formula & space group & case & functional & solution energy of Sn on the N site [eV] & enthalpy of solution of Sn substituting for N at the solubility limit [eV] & Sn_N defect relaxation volume ΔV$_{rel}$ [Å^3] \\
\hline
Hf$_{5}$BN$_{4}$ & I4/m, #87 & dilute Sn impurity & r²SCAN & 6.40 & 7.07 & 23.0 \\